BaSrWMoO8 (space group I-4) / HSE06+BSE / binding energy of the first direct exciton: 2.054 eV / E_opt (first bright exciton): 4.646 eV / refractive index n at 589 nm with electron-hole interaction: 1.938
rhombohedral BeMg2Te5Zn2 (space group R3m), uniaxial [1-100] strain of -1.2% / DFT-PBEsol / c-axis length: 53.82 Å / ρ: 4.800 g/cm^3 / ⟨dNN⟩: 2.605 Å / smallest first-neighbour distance of tellurium: 2.423 Å / largest Te–ligand distance in the first coordination shell: 2.783 Å / ⟨ε⊥⟩: 0.349 %